Calculated properties

reduced-density amorphous InGaZnO4 (ρ = 5.53 g cm⁻³), O atom (bonded to 1 In, 1 Ga and 2 Zn; to 1 Ga and 2 Zn without the defect; 3.56 Å from the defect) at an O vacancy (charge +2; the missing O was bonded to 1 In, 2 Ga and 1 Zn; nearest metals In at 2.4 Å, Ga at 2.5 Å, Zn at 2.5 Å, Ga at 2.7 Å and Ga at 3.3 Å) by LAK on r2SCAN geometries (remark: such values missed their lab check; a learned potential made the glass) => quadrupole coupling C_Q of ¹⁷O 4.40 MHz